Calculated properties

* Na substituting for Zr in amorphous ZrB$_{2}$, averaged over the different sites: r²SCAN (remark: a learned potential made the glass) Q$_{B}$(Na) 0.78 e, Na Bader volume 7.1 Å^3, Na magnetic moment 0 μ_B, minimum interatomic distance to Na 2.46 angstrom